According to derived from diffusion Monte Carlo on cohesion (with LDA's fixed nodes) and from the RPA on formation and cohesion (on r2SCAN's orbitals), arsenic anhydride (As2O5) (space group C2/c, #15) has a shortfall of the RPA's cohesive energy of 0.22 eV per atom.
At the derived from diffusion Monte Carlo on cohesion (with LDA's fixed nodes) and from the RPA on formation and cohesion (on r2SCAN's orbitals) level, alpha-anhydrous beryllium sulfate shows a shortfall of the RPA's cohesive energy of 0.27 eV per atom.
At the derived from diffusion Monte Carlo on cohesion (with LDA's fixed nodes) and from the RPA on formation and cohesion (on r2SCAN's orbitals) level, MgAs2O6 (space group P-31m) shows a shortfall of the RPA's cohesive energy of 0.20 eV per atom.
According to derived from diffusion Monte Carlo on cohesion (with LDA's fixed nodes) and from the RPA on formation and cohesion (on r2SCAN's orbitals), Sr3C4Te (space group C2/m, #12) has a shortfall of the RPA's cohesive energy of 0.27 eV per atom.
At the derived from diffusion Monte Carlo on cohesion (with LDA's fixed nodes) and from the RPA on formation and cohesion (on r2SCAN's orbitals) level, SrC2-II (space group C2/c) shows a shortfall of the RPA's cohesive energy of 0.33 eV per atom.
At the derived from diffusion Monte Carlo on cohesion (with LDA's fixed nodes) and from the RPA on formation and cohesion (on r2SCAN's orbitals) level, B24C3O2 (space group Cm, #8) shows a shortfall of the RPA's cohesive energy of 0.44 eV per atom.
At the derived from diffusion Monte Carlo on cohesion (with LDA's fixed nodes) and from the RPA on formation and cohesion (on r2SCAN's orbitals) level, SbB3O6 (space group C2, #5) shows a shortfall of the RPA's cohesive energy of 0.30 eV per atom.
At the derived from diffusion Monte Carlo on cohesion (with LDA's fixed nodes) and from the RPA on formation and cohesion (on r2SCAN's orbitals) level, SbO5As (space group C2/c, #15) shows a shortfall of the RPA's cohesive energy of 0.31 eV per atom.
According to derived from diffusion Monte Carlo on cohesion (with LDA's fixed nodes) and from the RPA on formation and cohesion (on r2SCAN's orbitals), SbC2N2F5 (space group Cmcm, #63) has a shortfall of the RPA's cohesive energy of 0.29 eV per atom.
At the derived from diffusion Monte Carlo on cohesion (with LDA's fixed nodes) and from the RPA on formation and cohesion (on r2SCAN's orbitals) level, orthorhombic SiP (space group Cmc21) shows a shortfall of the RPA's cohesive energy of 0.08 eV per atom.
According to derived from diffusion Monte Carlo on cohesion (with LDA's fixed nodes) and from the RPA on formation and cohesion (on r2SCAN's orbitals), Ca2SCl2 (space group R-3m, #166) has a shortfall of the RPA's cohesive energy of 0.31 eV per atom.
According to derived from diffusion Monte Carlo on cohesion (with LDA's fixed nodes) and from the RPA on formation and cohesion (on r2SCAN's orbitals), Si2ON2 (space group Cmc21) has a shortfall of the RPA's cohesive energy of 0.27 eV per atom.
According to derived from diffusion Monte Carlo on cohesion (with LDA's fixed nodes) and from the RPA on formation and cohesion (on r2SCAN's orbitals), BaAl2O7B2 (space group R32, #155) has a shortfall of the RPA's cohesive energy of 0.28 eV per atom.
According to derived from diffusion Monte Carlo on cohesion (with LDA's fixed nodes) and from the RPA on formation and cohesion (on r2SCAN's orbitals), BOF (space group Pnma) has a shortfall of the RPA's cohesive energy of 0.38 eV per atom.
According to derived from diffusion Monte Carlo on cohesion (with LDA's fixed nodes) and from the RPA on formation and cohesion (on r2SCAN's orbitals), bromellite (beryllium monoxide) has a shortfall of the RPA's cohesive energy of 0.21 eV per atom.
According to derived from diffusion Monte Carlo on cohesion (with LDA's fixed nodes) and from the RPA on formation and cohesion (on r2SCAN's orbitals), Be2AsN3 (space group Cmc2_1, #36) has a shortfall of the RPA's cohesive energy of 0.16 eV per atom.
At the derived from diffusion Monte Carlo on cohesion (with LDA's fixed nodes) and from the RPA on formation and cohesion (on r2SCAN's orbitals) level, boron subarsenide (B6As) (space group Cmcm, #63) shows a shortfall of the RPA's cohesive energy of 0.39 eV per atom.